Computed values

cluster of 3 In atoms on pristine, unpassivated wurtzite ZnO(10-10), most stable of the structures adsorbed flat
functional: r2SCAN+rVV10
smallest In-In separation within the cluster: 2.89 Å
shortest distance to a surface O atom: 2.25 Å
Bader net charge on the supported cluster (positive = electron-deficient): 1.19 e
cluster net spin magnetic moment from Hirshfeld analysis: 0.5 μ_B
adhesion energy of the cluster to the support, without cluster relaxation energy (positive = attractive): 4.76 eV

In_6/Ge(100)-p(2×2), clean, asymmetric dimers, most stable three-dimensional or standing geometry
functional: r2SCAN+rVV10
smallest In-In separation within the cluster: 2.86 Å
shortest distance to a surface Ge atom: 2.70 Å
Bader net charge on the supported cluster (positive = electron-deficient): 1.55 e
cluster net spin magnetic moment from Hirshfeld analysis: 0.0 μ_B
adhesion energy of the cluster to the support, without cluster relaxation energy (positive = attractive): 9.42 eV